Calculations on gaseous HfMeF3 (name: trifluoro(methyl)hafnium) with binary-encounter-Bethe (BEB) theory on G0W0 levels//ωB97X-D3(BJ) (remark: not checked against measurements) yield an ionization rate constant Kiz for Maxwellian electrons at Te = 2 eV of 9.3e-17 m³/s, an ionization rate constant Kiz for Maxwellian electrons at Te = 3 eV of 1e-15 m³/s, an ionization rate constant Kiz for Maxwellian electrons at Te = 5 eV of 8.7e-15 m³/s and an ionization rate constant Kiz for Maxwellian electrons at Te = 10 eV of 5.5e-14 m³/s.
Calculations on gaseous SiF3(NH3) (name: amminetrifluorosilicon) with binary-encounter-Bethe (BEB) theory on G0W0 levels//ωB97X-D3(BJ) (remark: not checked against measurements) yield an ionization rate constant Kiz for Maxwellian electrons at Te = 2 eV of 1.8e-16 m³/s, an ionization rate constant Kiz for Maxwellian electrons at Te = 3 eV of 1.3e-15 m³/s, an ionization rate constant Kiz for Maxwellian electrons at Te = 5 eV of 8.3e-15 m³/s and an ionization rate constant Kiz for Maxwellian electrons at Te = 10 eV of 4.9e-14 m³/s.
With binary-encounter-Bethe (BEB) theory on G0W0 levels//ωB97X-D3(BJ), we obtain for gaseous WH (name: tungsten monohydride) (remark: not checked against measurements) an ionization rate constant Kiz for Maxwellian electrons at Te = 2 eV of 1e-15 m³/s, an ionization rate constant Kiz for Maxwellian electrons at Te = 3 eV of 5.5e-15 m³/s, an ionization rate constant Kiz for Maxwellian electrons at Te = 5 eV of 2.4e-14 m³/s and an ionization rate constant Kiz for Maxwellian electrons at Te = 10 eV of 8.6e-14 m³/s.
Calculations on gaseous Mo(cod)(CO)2 (name: dicarbonyl(1,5-cyclooctadiene)molybdenum) with binary-encounter-Bethe (BEB) theory on G0W0 levels//ωB97X-D3(BJ) (remark: not checked against measurements) yield an ionization rate constant Kiz for Maxwellian electrons at Te = 2 eV of 2.4e-15 m³/s, an ionization rate constant Kiz for Maxwellian electrons at Te = 3 eV of 1.3e-14 m³/s, an ionization rate constant Kiz for Maxwellian electrons at Te = 5 eV of 6.2e-14 m³/s and an ionization rate constant Kiz for Maxwellian electrons at Te = 10 eV of 2.7e-13 m³/s.
Calculations on gaseous Se(CF3)Cl (name: chloro(trifluoromethyl)selenium) with binary-encounter-Bethe (BEB) theory on G0W0 levels//ωB97X-D3(BJ) (remark: not checked against measurements) yield an ionization rate constant Kiz for Maxwellian electrons at Te = 2 eV of 2.1e-16 m³/s, an ionization rate constant Kiz for Maxwellian electrons at Te = 3 eV of 1.8e-15 m³/s, an ionization rate constant Kiz for Maxwellian electrons at Te = 5 eV of 1.3e-14 m³/s and an ionization rate constant Kiz for Maxwellian electrons at Te = 10 eV of 7.1e-14 m³/s.
With binary-encounter-Bethe (BEB) theory on Hartree-Fock orbitals with an ωB97M-V threshold, we obtain for gaseous NiCl(NH2) (name: amidochloronickel) (remark: not checked against measurements; its ionization threshold is unsure) an ionization rate constant Kiz for Maxwellian electrons at Te = 2 eV of 1.8e-16 m³/s and an ionization rate constant Kiz for Maxwellian electrons at Te = 3 eV of 1.6e-15 m³/s.
Calculations on gaseous Ru(CO)2 (name: dicarbonylruthenium) with binary-encounter-Bethe (BEB) theory on G0W0 levels//ωB97X-D3(BJ) (remark: not checked against measurements) yield an ionization rate constant Kiz for Maxwellian electrons at Te = 2 eV of 9.9e-16 m³/s, an ionization rate constant Kiz for Maxwellian electrons at Te = 3 eV of 5.3e-15 m³/s, an ionization rate constant Kiz for Maxwellian electrons at Te = 5 eV of 2.5e-14 m³/s and an ionization rate constant Kiz for Maxwellian electrons at Te = 10 eV of 1e-13 m³/s.
Calculations on gaseous GaMe3(NCMe) (name: (acetonitrile)trimethylgallium) with binary-encounter-Bethe (BEB) theory on G0W0 levels//ωB97X-D3(BJ) (remark: not checked against measurements) yield an ionization rate constant Kiz for Maxwellian electrons at Te = 2 eV of 6.4e-16 m³/s, an ionization rate constant Kiz for Maxwellian electrons at Te = 3 eV of 4.7e-15 m³/s, an ionization rate constant Kiz for Maxwellian electrons at Te = 5 eV of 2.9e-14 m³/s and an ionization rate constant Kiz for Maxwellian electrons at Te = 10 eV of 1.4e-13 m³/s.
With binary-encounter-Bethe (BEB) theory on G0W0 levels//ωB97X-D3(BJ), we obtain for gaseous Ir(C5Me5)(CO) (name: carbonyl(pentamethylcyclopentadienyl)iridium) (remark: not checked against measurements; a ground state's spin is unsure) an ionization rate constant Kiz for Maxwellian electrons at Te = 2 eV of 2.4e-15 m³/s, an ionization rate constant Kiz for Maxwellian electrons at Te = 3 eV of 1.3e-14 m³/s, an ionization rate constant Kiz for Maxwellian electrons at Te = 5 eV of 6.4e-14 m³/s and an ionization rate constant Kiz for Maxwellian electrons at Te = 10 eV of 2.9e-13 m³/s.
With binary-encounter-Bethe (BEB) theory on Hartree-Fock orbitals with an ωB97M-V threshold, we obtain for gaseous CuH(dmap) (name: (1-dimethylamino-2-propoxo)hydridocopper) (remark: not checked against measurements) an ionization rate constant Kiz for Maxwellian electrons at Te = 2 eV of 4.3e-16 m³/s.
Calculations on gaseous SiN (name: silicon mononitride) with binary-encounter-Bethe (BEB) theory on G0W0 levels//ωB97X-D3(BJ) (remark: not checked against measurements) yield an ionization rate constant Kiz for Maxwellian electrons at Te = 2 eV of 1.8e-16 m³/s, an ionization rate constant Kiz for Maxwellian electrons at Te = 3 eV of 1.5e-15 m³/s, an ionization rate constant Kiz for Maxwellian electrons at Te = 5 eV of 9.1e-15 m³/s and an ionization rate constant Kiz for Maxwellian electrons at Te = 10 eV of 4.3e-14 m³/s.
Calculations on gaseous SiEt2Cl (name: chlorodiethylsilicon) with binary-encounter-Bethe (BEB) theory on G0W0 levels//ωB97X-D3(BJ) (remark: not checked against measurements) yield an ionization rate constant Kiz for Maxwellian electrons at Te = 2 eV of 5.7e-16 m³/s, an ionization rate constant Kiz for Maxwellian electrons at Te = 3 eV of 4.3e-15 m³/s, an ionization rate constant Kiz for Maxwellian electrons at Te = 5 eV of 2.7e-14 m³/s and an ionization rate constant Kiz for Maxwellian electrons at Te = 10 eV of 1.4e-13 m³/s.
Calculations on gaseous Al(NCO)3 (name: tris(isocyanato)aluminium) with binary-encounter-Bethe (BEB) theory on G0W0 levels//ωB97X-D3(BJ) (remark: not checked against measurements) yield an ionization rate constant Kiz for Maxwellian electrons at Te = 2 eV of 1.6e-16 m³/s, an ionization rate constant Kiz for Maxwellian electrons at Te = 3 eV of 1.7e-15 m³/s, an ionization rate constant Kiz for Maxwellian electrons at Te = 5 eV of 1.4e-14 m³/s and an ionization rate constant Kiz for Maxwellian electrons at Te = 10 eV of 8.7e-14 m³/s.
Calculations on gaseous SnCl3(OiPr) (name: trichloro(isopropoxo)tin) with binary-encounter-Bethe (BEB) theory on G0W0 levels//ωB97X-D3(BJ) (remark: not checked against measurements) yield an ionization rate constant Kiz for Maxwellian electrons at Te = 2 eV of 3.3e-16 m³/s, an ionization rate constant Kiz for Maxwellian electrons at Te = 3 eV of 3.5e-15 m³/s, an ionization rate constant Kiz for Maxwellian electrons at Te = 5 eV of 2.7e-14 m³/s and an ionization rate constant Kiz for Maxwellian electrons at Te = 10 eV of 1.5e-13 m³/s.
Calculations on gaseous IrCp(cod) (name: (1,5-cyclooctadiene)(cyclopentadienyl)iridium) with binary-encounter-Bethe (BEB) theory on G0W0 levels//ωB97X-D3(BJ) (remark: not checked against measurements) yield an ionization rate constant Kiz for Maxwellian electrons at Te = 2 eV of 2.5e-15 m³/s, an ionization rate constant Kiz for Maxwellian electrons at Te = 3 eV of 1.5e-14 m³/s, an ionization rate constant Kiz for Maxwellian electrons at Te = 5 eV of 7.7e-14 m³/s and an ionization rate constant Kiz for Maxwellian electrons at Te = 10 eV of 3.4e-13 m³/s.
With binary-encounter-Bethe (BEB) theory on G0W0 levels//ωB97X-D3(BJ), we obtain for gaseous TiCl2(NH2) (name: amidodichlorotitanium) (remark: not checked against measurements) an ionization rate constant Kiz for Maxwellian electrons at Te = 2 eV of 3.2e-16 m³/s, an ionization rate constant Kiz for Maxwellian electrons at Te = 3 eV of 2.8e-15 m³/s, an ionization rate constant Kiz for Maxwellian electrons at Te = 5 eV of 1.9e-14 m³/s and an ionization rate constant Kiz for Maxwellian electrons at Te = 10 eV of 9.6e-14 m³/s.
With binary-encounter-Bethe (BEB) theory on G0W0 levels//ωB97X-D3(BJ), we obtain for gaseous TaCl4(O2CH) (name: tetrachloro(formato)tantalum) (remark: not checked against measurements) an ionization rate constant Kiz for Maxwellian electrons at Te = 2 eV of 3.2e-16 m³/s, an ionization rate constant Kiz for Maxwellian electrons at Te = 3 eV of 3.4e-15 m³/s, an ionization rate constant Kiz for Maxwellian electrons at Te = 5 eV of 2.6e-14 m³/s and an ionization rate constant Kiz for Maxwellian electrons at Te = 10 eV of 1.5e-13 m³/s.
With binary-encounter-Bethe (BEB) theory on G0W0 levels//ωB97X-D3(BJ), we obtain for gaseous FeH2(CO)2 (name: dicarbonyldihydridoiron) (remark: not checked against measurements) an ionization rate constant Kiz for Maxwellian electrons at Te = 2 eV of 3.1e-16 m³/s, an ionization rate constant Kiz for Maxwellian electrons at Te = 3 eV of 2.2e-15 m³/s, an ionization rate constant Kiz for Maxwellian electrons at Te = 5 eV of 1.4e-14 m³/s and an ionization rate constant Kiz for Maxwellian electrons at Te = 10 eV of 7e-14 m³/s.
Calculations on gaseous MoHF4 (name: tetrafluorohydridomolybdenum) with binary-encounter-Bethe (BEB) theory on G0W0 levels//ωB97X-D3(BJ) (remark: not checked against measurements) yield an ionization rate constant Kiz for Maxwellian electrons at Te = 2 eV of 5.2e-17 m³/s, an ionization rate constant Kiz for Maxwellian electrons at Te = 3 eV of 6.3e-16 m³/s, an ionization rate constant Kiz for Maxwellian electrons at Te = 5 eV of 6e-15 m³/s and an ionization rate constant Kiz for Maxwellian electrons at Te = 10 eV of 4.3e-14 m³/s.
Calculations on gaseous Zr(OtBu) (name: (tert-butoxo)zirconium) with binary-encounter-Bethe (BEB) theory on G0W0 levels//ωB97X-D3(BJ) (remark: not checked against measurements) yield an ionization rate constant Kiz for Maxwellian electrons at Te = 2 eV of 4e-15 m³/s, an ionization rate constant Kiz for Maxwellian electrons at Te = 3 eV of 1.5e-14 m³/s, an ionization rate constant Kiz for Maxwellian electrons at Te = 5 eV of 5.6e-14 m³/s and an ionization rate constant Kiz for Maxwellian electrons at Te = 10 eV of 1.9e-13 m³/s.